DFT results

When Sc2H3 in P-4m2 is calculated with DFT (PBEsol), the electron-phonon resistivity at 300 K is 26.0 μΩ-cm.

We ran DFT (PBEsol) on RbK7ZnSn in P3m1 and found that its electron-phonon resistivity at 300 K is 11.9 μΩ-cm.

When La3GaN in R-3c is calculated with DFT (r2SCAN), the electron-phonon resistivity at 300 K is 63.4 μΩ-cm.

When Pd2B in Pnnm is calculated with DFT (PBEsol), the electron-phonon resistivity at 300 K is 10.9 μΩ-cm.

We ran DFT (r2SCAN) on CsAcHg4 in P6/mmm and found that its electron-phonon resistivity at 300 K is 50.9 μΩ-cm.

We ran DFT (PBEsol) on Re2Ga in P6_3/mmc and found that its electron-phonon resistivity at 300 K is 23.9 μΩ-cm.

When ordered Na0.5Li0.5Bi in P4/mmm is calculated with DFT (PBEsol), the electron-phonon resistivity at 300 K is 15.2 μΩ-cm.

We ran DFT (PBEsol) on ordered PtCd0.5Zn0.5 in Pmmm and found that its electron-phonon resistivity at 300 K is 3.7 μΩ-cm.